Calculated properties

r2SCAN gives vacancy-mediated migration of Mn in MoP in P-6m2, No. 187 (P-substitutional, in a pair with V_P, rich limits at Δμi = 0 or zero vacancy formation energy, whichever is reached first, without other compounds) (remark: this method missed its lab check; an upper bound; diffusion in real samples may be far faster) an activation energy of diffusion with equilibrium vacancies (Mo-rich) of 3.62 eV and an activation energy of diffusion with equilibrium vacancies (P-rich) of 5.04 eV.